First-principles data

crystal	symmetry	system	method	computed bandgap [eV]
Ba1 Bi2 Te4	-	freestanding sheet	DFT-r2SCAN	1.41
Al3 Ni1 Pt1	P3m1	-	DFT-PBE	0.00